First-principles data

Task: estimate the ωB97M-V//r2SCAN+rVV10 result for WCl5 adsorbed on α-cristobalite SiO2(101) with 2.4 OSiMe3 and 2.4 OH per nm² (coverage 0.61 per nm², intact) (remark: not checked against measurements; distant slab atoms move, so it may depend on the cell's size; one of several forms of this termination).
Answer: adsorption energy (negative if bound) -1.05 eV